* Fe9ZnAl17 (I4mm): r2SCAN meta-GGA V/N 13 Å3/atom
* In2FeSiSe6 (C2/c): r2SCAN+rVV10 V/N 27 Å3/atom
* hafnium molybdenum nitride (Hf3MoN6) (Cmc21): r2SCAN meta-GGA volumetric mass density 9.79 g/cm^3, E_compound − E_competing phases 50 meV atom⁻¹, atomization energy per atom 6.74 eV/atom
* TiTcO4 (P21/c): r2SCAN meta-GGA maximum local magnetic moment 1.56 μB, magnetisation μ_0M 0.00 T, ferromagnetic stabilization energy relative to the lowest competing magnetic order -171 meV per magnetic atom
* CoScAsTe (P3m1): r2SCAN meta-GGA shear modulus of elasticity 32 GPa, tensile modulus 82 GPa
* scandium molybdenum oxide (ScMoO3) (R-3): r2SCAN+U volumetric mass density 5.27 g/cm^3, E_compound − E_competing phases 22 meV atom⁻¹
* potassium thulium antimonide (K3TmSb2) (Ibam): r2SCAN meta-GGA volumetric mass density 3.49 g/cm^3, E_compound − E_competing phases -8 meV atom⁻¹
* TeO3 (R-3c), (11-26) surface: r2SCAN+rVV10 surface energy per unit area 1.6 J m-2